Simulation summary

wurtzite AlN (P63mc, No. 186), Ba_Al center by DD-RSH-CAM (remark: this charge state isn't settled) => distance from the Ba atom to its nearest neighbour, N (charge +3) 2.36 Å, displacement of the Ba atom from the lattice site (charge +3) 0.02 Å
β-Si3N4 (P63/m), Ba on Si's site by HSE06 => distance from the Ba atom to its nearest neighbour, N (charge -1) 2.44 Å, displacement of the Ba atom from the lattice site (charge -1) 2.27 Å, distance from the Ba atom to its nearest neighbour, N (charge -2) 2.42 Å, displacement of the Ba atom from the lattice site (charge -2) 2.26 Å
ScAl7N8 (Cm), Ba on Sc's site, an ordered alloy by HSE06 => distance from the Ba atom to its nearest neighbour, N (charge -1) 2.36 Å, displacement of the Ba atom from the lattice site (charge -1) 0.20 Å